Simulation summary

* tetragonal Ga1 In1 N1 Sb1 [P4/mmm]: PET-OMat-S (machine-learned potential) shear modulus (Hill average) 33.91 GPa, Young's modulus (Hill average) 87.74 GPa, Poisson's ratio (Hill average) 0.294, longitudinal speed of sound in a polycrystal 4.077 km/s, transverse speed of sound in a polycrystal 2.204 km/s, elastic Debye temperature 274.2 K